formula	functional	nearest surface Ru distance from adsorbate C [angstrom]	nearest surface Ru distance from adsorbate H [angstrom]	maximum C-H bond length within the adsorbate [angstrom]	d_max(C-C) within the adsorbate [angstrom]
adsorbed CH2CHCH on Ru(0001)	rev-vdW-DF2	2.05	1.95	1.15	1.45